Q: What does SevenNet-0 (machine-learned potential) give for Ti2CO [No. 164]?
A: The compression modulus is 205 GPa.

Q: What does N12 give for MgAg2SiO4 [No. 121]?
A: The ΔEf is -1.73 eV atom⁻¹.

Q: What does EAM (force field) give for Au2Pt3 [No. 164] (+3% biaxial (11-20) strain at constant perpendicular cell length)?
A: The energy relative to the unstrained structure is 36.22 meV atom⁻¹ and the average in-plane stress (tensile positive) is 10.45 GPa.

Task: estimate the r2SCAN+D3(BJ) result for titanium triselenide [No. 63] (cell parameters taken from TiS3).
Answer: wavenumber of the lowest-lying optical phonon at the Brillouin zone centre (negative if imaginary) 53.72 1/cm

Task: estimate the DFT-PBEsol result for NaGaGeSe4 [I-4].
Answer: hole eff. mass (directional harmonic avg.) 0.785 m0, arithmetic mean of the Voigt and Reuss shear moduli 7.90 GPa, Hill Young's modulus EH 20.95 GPa, elastic modulus C11 38.98 GPa, elastic modulus C12 11.23 GPa and elastic modulus C13 15.64 GPa

Task: estimate the DFT-PBEsol result for LiPt5 [No. 123].
Answer: average volume per atom 14.5 Å³/atom

Task: estimate the DFT-HSE06 result for SnLaO [No. 129].
Answer: average volume per atom 23.3 Å³/atom

Task: estimate the DFT-PBEsol result for Al3Fe2Mn [No. 123] (P = 4 GPa).
Answer: average volume per atom 11.6 Å³/atom